{"compound": "TmTa5B12", "space_group": "P6/mmm, No. 191", "method": "isotropic Eliashberg theory in r2SCAN", "isotropic Migdal–Eliashberg critical temperature [K]": 2.4}